{"formula": "tetragonal FeMo4", "sg": "I4/m", "xc": "BLYP", "remark": "doubtful: it includes the strain energy of another functional's geometry", "formation energy per atom [eV per atom]": 0.12}
{"formula": "trigonal MoBaAsO6", "sg": "P312", "xc": "DFT-PBEsol", "net magnetization [μB per atom]": 0.01}
{"formula": "Sr4CrFeO6", "sg": "C2/m", "case": "-0.8% uniaxial strain along [001]", "xc": "DFT-r2SCAN", "lattice parameter a [Å]": 5.283, "b [Å]": 13.00, "unit-cell parameter c [Å]": 5.223, "ρ [g cm⁻³]": 5.157, "average nearest-neighbor distance [Å]": 2.164, "shortest Sr–X distance (X in the first shell) [Å]": 2.513}
{"formula": "monoclinic C24H14N2O2Te2", "sg": "P21/c", "xc": "DFT (LDA)", "remark": "doubtful", "hole effective mass (harmonic mean over directions) [mₑ]": 2.818}
{"formula": "MgAg2SnS4", "sg": "I-42m", "xc": "DFT-r2SCAN", "ρ [g cm⁻³]": 4.244, "average nearest-neighbor distance [Å]": 2.457, "lattice parameter a [Å]": 5.651, "unit-cell parameter c [Å]": 11.94, "mean distance d_avg of the 4 nearest atoms from the Ag site [Å]": 2.547}
{"formula": "ScBiO3", "sg": "P-3m1", "xc": "DFT-PBEsol", "formation energy per atom [eV per atom]": -2.30}
{"formula": "tetragonal CrPbLi2O4", "sg": "I-42m", "xc": "DFT-PBEsol", "remark": "doubtful: the cell is unstable against strain in DFT", "incompressibility [GPa]": 88}
{"formula": "NbSe2Cl2", "case": "sheet, -2% uniaxial strain in its plane, at right angles to a shortest lattice vector", "xc": "HSE12", "calculated band gap [eV]": 2.54}
{"formula": "hexagonal AlRu3YSb", "sg": "P-6m2", "xc": "DFT-PBEsol", "spin polarization near E_F [%]": -1.95, "largest atomic spin magnetic moment [Bohr magnetons]": 0.114}
{"formula": "orthorhombic NiTiHf", "sg": "Pnma", "xc": "SevenNet-l3i5 (machine-learned potential)", "incompressibility [GPa]": 144}
{"formula": "AgNi2IO6", "sg": "R3", "case": "+2% biaxial strain in the (0001) plane, other dimensions held", "xc": "DFT-r2SCAN", "remark": "not the ground state", "net magnetization [μB per atom]": 0.40}
{"formula": "RuWO5", "sg": "C2/c", "xc": "DFT-PBEsol", "average DOS within approximately ±0.4 eV of the Fermi level [states/eV per atom]": 0.603, "spin polarization near E_F [%]": -5.47, "largest atomic spin magnetic moment [Bohr magnetons]": 0.181}